Compound; Symmetry; Case; Method; Remark; Result; observed
Nb3CN2; C2/m, No. 12; +2.4% strain applied along the [001] axis; DFT (PBE); -; "density of states within about 0.4 eV of the Fermi level 0.399 states/eV per atom; energy relative to the unstrained cell 6.958 meV/atom; uniaxial stress, positive in tension 8.255 GPa"; -
Cd3S2Te; P3m1, No. 156; -; DFT-LDA; -; bulk modulus 65 GPa; -
alpha-NiS; P63/mmc; -1% uniaxial strain along [1-100]; DFT (PBEsol); -; lowest optical phonon at the zone centre (negative if imaginary) 90.30 cm⁻¹; -
TiSiC2; R3m, No. 160; -2% biaxial strain parallel to (0001); optB88-vdW; doubtful; mean electron effective mass 0.79 electron masses; -
RuCo2Ni2Si10; R-3m; -; DFT (PBEsol); -; density of states within about 0.4 eV of the Fermi level 0.258 states/eV per atom; -
AlCuCo; P3m1, No. 156; -; EAM (force field); doubtful: it relaxed to a cell whose proportions differ from the given one's by over 8%; lowest optical phonon at the zone centre (negative if imaginary) 88.89 cm⁻¹; -
WN; P6_3mc, No. 186; -; revPBE; doubtful: it includes the strain energy of another functional's geometry; formation energy 0.05 eV per atom; WN (δ, WC-type, P-6m2): formation enthalpy = -24.5 kJ/mol (298 K)
InPdAu2; P4/mmm, No. 123; -2% biaxial strain parallel to (001); DFT (PBEsol); without LO-TO splitting; highest zone-center phonon frequency 165 cm⁻¹; -
akimotoite (MgSiO3); -; at 2.5 GPa; rigid-ion Morse (force field); -; enthalpy relative to the Cm structure -129.4 meV/atom; -
WTaN2; Pmm2, No. 25; -; DFT (PBEsol); -; "density of states within about 0.2 eV of the Fermi level 0.399 states/eV per atom; mean Fermi velocity 5.077 10⁵ m/s"; -
Hg2PBr; -; free-standing 2D crystal; HSE06 hybrid DFT; doubtful; electron affinity 3.91 eV; -
Ru6LaDyC4; P6/mmm, No. 191; +2.4% biaxial strain parallel to (11-20); DFT (PBE); -; net magnetic moment 0.40 μB per atom; -
Mg3S2Te; P3m1; -; r2SCAN meta-GGA; -; "hole mass (harmonic mean over directions) 0.486 m_e; shear modulus (Hill average) 18.03 GPa; Young's modulus (Hill average) 48.23 GPa; elastic constant C11 79.75 GPa; elastic constant C12 36.08 GPa"; -
Zn5MgO6; P3m1, No. 156; -0.8% biaxial strain parallel to (10-10); vdW-DF; doubtful: the differences between the cells may be largely numerical noise or rounding; mean electron effective mass 0.22 electron masses; -
anatase HfO2; -; -; GW (G0W0 from PBE); -; computed band gap 6.35 eV; HfO2 (phase not stated): band gap = 5.65 eV (300 K)
ordered K3Ta0.5Nb0.5Se4; R3, No. 146; -; revPBE; -; computed band gap 1.94 eV; -
ordered In0.75Ga0.25P0.75As0.25; Pmm2, No. 25; +2.4% biaxial strain parallel to (001); DFT (PBEsol); -; "lattice constant a 4.203 Å; lattice constant b 8.437 Å; lattice constant c 5.657 Å; density 4.817 g/cm³; mean distance to the nearest neighbour 2.489 Å; shortest distance from In to its first shell of neighbours 2.548 Å"; -
ordered MgSe0.25Te0.375S0.375; Pm, No. 6; -; DFT (PBE); -; mean distance from the Mg site to its 4 nearest neighbours 2.632 Å; -
Ag2CuSb; P3m1; at 2.5 GPa; DFT (PBEsol); -; computed band gap 0.00 eV; -
β-SnS; Cmcm, No. 63; +1.2% strain applied along the [001] axis; mBJ; doubtful; hole mass (harmonic mean over directions) 0.153 m_e; unstrained SnS (orthorhombic, Pnma): hole mass = 0.95 m_e (density-of-states)
ordered Si0.5Sn0.5; Pmma, No. 51; -; DFT-LDA; -; volume 26.2 Å³ per atom; -
ordered In0.75Ga0.25N; Cm, No. 8; -; HSE06@PBE; -; computed smallest direct gap 1.064 eV; -
Ag2BeSiC2; P-6m2, No. 187; -; rev-vdW-DF2; -; "lattice constant a 3.095 Å; lattice constant c 9.268 Å; density 5.979 g/cm³; mean distance to the nearest neighbour 2.060 Å"; -
Bi2MnSe2Te2; -; free-standing 2D crystal; WC; -; "hole mass (harmonic mean over directions) 0.221 m_e; largest spin moment on one atom 4.032 μB"; -